gas-phase reaction SiCl3(NiPr2) → SiCl3 + NiPr2; CCSD(T)//PBE0-D3(BJ) (remark: not checked against measurements); BDE at 298 K 403.8 kJ/mol
gas-phase reaction BCl3(OMe2) → BCl3 + Me2O; ωB97M-V//PBE0-D3(BJ) (remark: this method missed its lab check); BDE at 298 K 54.9 kJ/mol; ΔG_rxn at 298 K and 1 bar 7 kJ/mol; ΔG_rxn at 500 K and 1 bar -26 kJ/mol; ΔG_rxn at 700 K and 1 bar -58 kJ/mol
gas-phase reaction ZrH3 → ZrH2 + H; PBE0-D3(BJ) (remark: not checked against measurements; a ground state's spin is unsure); BDE at 298 K 290.1 kJ/mol; entropy of reaction at 298 K and 1 bar 107 J/(mol K)
the gas-phase reaction Ti(NH2)3(NMe2) → Ti(NH2)3 + NMe2; ωB97M-V//PBE0-D3(BJ) (remark: not checked against measurements; unsure, as CCSD(T) disagrees); BDE at 298 K 296.3 kJ/mol; ΔG_rxn at 298 K and 1 bar 242 kJ/mol; ΔG_rxn at 500 K and 1 bar 205 kJ/mol; ΔG_rxn at 700 K and 1 bar 168 kJ/mol
the gas-phase reaction GeMeF3 → GeMeF2 + F; ωB97M(2)//PBE0-D3(BJ); BDE at 298 K 541.2 kJ/mol
gas-phase reaction SnMeF3 → SnMeF2 + F; CCSD(T)//PBE0-D3(BJ); BDE at 298 K 479.3 kJ/mol
gas-phase reaction AlCl3(OH2) → AlCl3 + H2O; ωB97M-V//PBE0-D3(BJ) (remark: this method missed its lab check); BDE at 298 K 110.9 kJ/mol; ΔG_rxn at 298 K and 1 bar 73 kJ/mol; ΔG_rxn at 500 K and 1 bar 47 kJ/mol; ΔG_rxn at 700 K and 1 bar 22 kJ/mol
the gas-phase reaction WO2(OH)2 → WO2(OH) + OH; ωB97M(2)//PBE0-D3(BJ) (remark: not checked against measurements); BDE at 298 K 493.0 kJ/mol
gas-phase reaction YCl3(NMe3) → YCl3 + NMe3; r2SCAN-D4//PBE0-D3(BJ) (remark: not checked against measurements); BDE at 298 K 161.9 kJ/mol
gas-phase reaction ZrCp2(OiPr)2 → ZrCp2(OiPr) + OiPr; PBE0-D3(BJ) (remark: not checked against measurements); BDE at 298 K 383.3 kJ/mol; entropy of reaction at 298 K and 1 bar 210 J/(mol K)
the gas-phase reaction SnH3(SiH3) → SnH3 + SiH3; ωB97M-V//PBE0-D3(BJ); BDE at 298 K 279.2 kJ/mol; ΔG_rxn at 298 K and 1 bar 234 kJ/mol; ΔG_rxn at 500 K and 1 bar 203 kJ/mol; ΔG_rxn at 700 K and 1 bar 173 kJ/mol
gas-phase reaction MgFCl → MgCl + F; PBE0-D3(BJ) (remark: not checked against measurements); BDE at 298 K 553.6 kJ/mol; entropy of reaction at 298 K and 1 bar 127 J/(mol K)
the gas-phase reaction InMe2F → InMeF + Me; CCSD(T)//PBE0-D3(BJ) (remark: not checked against measurements); BDE at 298 K 260.6 kJ/mol
gas-phase reaction IrCp(CO)2 → Ir(CO)2 + Cp; ωB97M-V//PBE0-D3(BJ) (remark: not checked against measurements; spin-orbit coupling is treated only roughly); BDE at 298 K 385.5 kJ/mol; ΔG_rxn at 298 K and 1 bar 330 kJ/mol; ΔG_rxn at 500 K and 1 bar 292 kJ/mol; ΔG_rxn at 700 K and 1 bar 255 kJ/mol
gas-phase reaction WCl5(OtBu) → WCl5 + OtBu; ωB97M-V//PBE0-D3(BJ) (remark: not checked against measurements; unsure, as CCSD(T) disagrees; spin-orbit coupling is treated only roughly); BDE at 298 K 262.5 kJ/mol; ΔG_rxn at 298 K and 1 bar 206 kJ/mol; ΔG_rxn at 500 K and 1 bar 167 kJ/mol; ΔG_rxn at 700 K and 1 bar 128 kJ/mol
gas-phase reaction GaMeCl2 → GaCl2 + Me; CCSD(T)//PBE0-D3(BJ) (remark: not checked against measurements); BDE at 298 K 320.1 kJ/mol
the gas-phase reaction Te(OEt)2 → Te(OEt) + OEt; r2SCAN-D4//PBE0-D3(BJ) (remark: not checked against measurements); BDE at 298 K 216.3 kJ/mol
the gas-phase reaction WF2 → WF + F; ωB97M(2)//PBE0-D3(BJ) (remark: spin-orbit coupling is treated only roughly; a ground state's spin is unsure); BDE at 298 K 609.1 kJ/mol
gas-phase reaction GeH2F2 → GeH2F + F; CCSD(T)//PBE0-D3(BJ); BDE at 298 K 542.1 kJ/mol
gas-phase reaction Mg(guan)2 → Mg(guan) + guan, guan: N,N'-diisopropyl-2-dimethylamidoguanidinato; PBE0-D3(BJ) (remark: not checked against measurements); BDE at 298 K 422.6 kJ/mol; entropy of reaction at 298 K and 1 bar 220 J/(mol K)
gas-phase reaction Sc(tBu)Cl2 → ScCl2 + tBu; ωB97M-V//PBE0-D3(BJ) (remark: not checked against measurements); BDE at 298 K 245.5 kJ/mol; ΔG_rxn at 298 K and 1 bar 193 kJ/mol; ΔG_rxn at 500 K and 1 bar 155 kJ/mol; ΔG_rxn at 700 K and 1 bar 118 kJ/mol
gas-phase reaction B(iPr)3 → B(iPr)2 + iPr; ωB97M-V//PBE0-D3(BJ) (remark: not checked against measurements); BDE at 298 K 407.8 kJ/mol; ΔG_rxn at 298 K and 1 bar 343 kJ/mol; ΔG_rxn at 500 K and 1 bar 298 kJ/mol; ΔG_rxn at 700 K and 1 bar 253 kJ/mol
the gas-phase reaction Sn(nPr)Cl3 → SnCl3 + nPr; ωB97M(2)//PBE0-D3(BJ); BDE at 298 K 286.5 kJ/mol
gas-phase reaction AlH2(OH) → AlH(OH) + H; r2SCAN-D4//PBE0-D3(BJ) (remark: not checked against measurements); BDE at 298 K 335.5 kJ/mol
gas-phase reaction Al(OtBu)3 → Al(OtBu)2 + OtBu; ωB97M(2)//PBE0-D3(BJ) (remark: not checked against measurements); BDE at 298 K 491.7 kJ/mol
gas-phase reaction ZnH(OMe) → Zn(OMe) + H; PBE0-D3(BJ); BDE at 298 K 323.3 kJ/mol; entropy of reaction at 298 K and 1 bar 114 J/(mol K)
gas-phase reaction Pt(PF3)2 → Pt(PF3) + PF3; ωB97M(2)//PBE0-D3(BJ) (remark: not checked against measurements); BDE at 298 K 182.4 kJ/mol
gas-phase reaction B(tBu)3 → B(tBu)2 + tBu; CCSD(T)//PBE0-D3(BJ) (remark: not checked against measurements); BDE at 298 K 317.9 kJ/mol
gas-phase reaction Hf(NMe2)3(NEtMe) → Hf(NMe2)2(NEtMe) + NMe2; ωB97M-V//PBE0-D3(BJ) (remark: not checked against measurements); BDE at 298 K 399.3 kJ/mol; ΔG_rxn at 298 K and 1 bar 339 kJ/mol; ΔG_rxn at 500 K and 1 bar 298 kJ/mol; ΔG_rxn at 700 K and 1 bar 258 kJ/mol
gas-phase reaction InBr3(NCMe) → InBr3 + MeCN, NCMe: acetonitrile; ωB97M-V//PBE0-D3(BJ) (remark: this method missed its lab check); BDE at 298 K 79.3 kJ/mol; ΔG_rxn at 298 K and 1 bar 40 kJ/mol; ΔG_rxn at 500 K and 1 bar 11 kJ/mol; ΔG_rxn at 700 K and 1 bar -18 kJ/mol
gas-phase reaction NBr3 → NBr2 + Br; r2SCAN-D4//PBE0-D3(BJ) (remark: not checked against measurements); BDE at 298 K 101.4 kJ/mol
gas-phase reaction Fe(dmbd)(CO)3 → Fe(CO)3 + dmbd, dmbd: 2,3-dimethylbutadiene; ωB97M-V//PBE0-D3(BJ) (remark: not checked against measurements; unsure, as CCSD(T) disagrees); BDE at 298 K 236.9 kJ/mol; ΔG_rxn at 298 K and 1 bar 171 kJ/mol; ΔG_rxn at 500 K and 1 bar 125 kJ/mol; ΔG_rxn at 700 K and 1 bar 81 kJ/mol